Simulation summary

* single Na atom adsorbed on a free-standing 1H-MoS2 monolayer containing one substitutional Nb at one Mo site, adsorbed state, relaxed: r²SCAN+rVV10 Bader charge of Na 0.91 e, Hirshfeld spin population of Na, N↑ − N↓ 0.00 μB, net spin moment 0 μB, nearest-neighbor Na–S distance 2.75 Å, nearest-neighbor Na–Nb distance 3.57 Å
* iPrNH2 adsorbed on α-cristobalite SiO2(101) with 4.9 single silanols per nm², coverage 0.61 per nm², intact: RPBE-D3//r²SCAN+rVV10 (remark: the same calculation in r2SCAN+rVV10 missed its lab check) ΔE_ads (negative means binding) -0.97 eV
* Si–N bond cleavage by H3PO4 at Si(OH)2-NH in the Si(OH)2NH(SiH2NH)2 ring (silicon nitride cluster model) in aqueous solution, with 3 extra explicit water molecules and 1 M etchant, via an associative route: ωB97M-V/SMD//B3LYP-D4 (remark: this method missed its lab check) complexation free energy at 25 °C (reactant complex minus separated reactants) 13.2 kJ mol⁻¹, G_rel of the 1st TS (forming Si–O bond, 25 °C, zero at separated reactants) 30.3 kJ mol⁻¹, relative free energy ΔG of the adduct IM1 at 25 °C (separated reactants taken as zero) 6.2 kJ mol⁻¹, relative Gibbs energy of the adduct INT2 (25 °C, separated reactants as zero) 12.0 kJ mol⁻¹, free energy of the hydrogen-transfer transition state TS2 with respect to the isolated reactants at 25 °C 16.5 kJ mol⁻¹, relative free energy ΔG of the adduct INT3 at 25 °C with the separated reactants as reference 12.8 kJ mol⁻¹
* beta-Ga2O3, (Be(Ga) + H(i)) complex, charge 0, at a 4-fold site of Ga, Cs symmetry, local vibrational mode: the 2nd highest of 3, a bend or wag of H across its bond to O: r2SCAN meta-GGA harmonic wavenumber shift Δν for ¹⁸O-for-¹⁶O substitution at one oxygen atom 0.97 Å from the defect's hydrogen -1.5 cm⁻¹